First-principles data

Compound	Case	Method	Remark	lg(k$_f$/s⁻¹), ZPE-corrected, at 125 °C	lg(k$_f$/s⁻¹), ZPE-corrected, at 400 °C	log10(k$_{rev}$/s⁻¹) with zero-point energy correction at 125 °C	log10(k$_{rev}$/s⁻¹) with zero-point energy correction at 400 °C
an O vacancy near the interface of HfO2/SiO2 on Si0.5Ge0.5(001) strained to Si	0.3 Å into the Si0.5Ge0.5 from interface 1, the upper (001) face of Si0.5Ge0.5 against SiO2, total charge 0, reaction: Si-Si + H2 → Si-H + H-Si	r2SCAN+rVV10 + transition-state theory with a kT/h prefactor	one path at one site in one model; not checked against measurements	-16.5	-4.3	-4.6	2.8